Sr2HfTiO6 [I4/m] | MACE-MPA-0 (machine-learned potential) | volume 13.1 Å³/atom
NbPbC2 [P-3m1] | rev-vdW-DF2 (remark: doubtful: it includes the strain energy of another functional's geometry) | energy of formation 0.77 eV/atom